With RPBE, we obtain for copper atom replacing aluminum at the Σ3 [1-10](111) symmetric tilt grain boundary in NiAl of CsCl type (one solute atom per 0.57 nm²) (remark: not checked against measurements) a ΔE_seg for the lowest-energy segregation site, bulk NiAl substitutional reference (negative = attractive) of 0.02 eV.